Calculated properties

Crystal & Case & Method & Remark & Optical mass m_opt of the unperturbed host bands filled to the same electron concentration [mₑ] & Unscreened plasma frequency ħω_p (rigid-band model of the undoped host, same electron density) [eV] \\
\hline
AlAs:Se (F-43m, N_Se = 6.8×10²⁰ cm⁻³, 3.12% of As sites) & periodic array of neutral dopants, at the undoped r2SCAN lattice, no spin-orbit coupling & HSE06 on r²SCAN geometries & this method missed its lab check & 0.398 & 1.54 \\
AlP (F-43m) with Sn on 3.12% of the Al sites (7.6×10²⁰ cm⁻³) & periodic array of neutral dopants, at the undoped r2SCAN lattice, no spin-orbit coupling & HSE06 on r²SCAN geometries & this method missed its lab check & 0.408 & 1.60 \\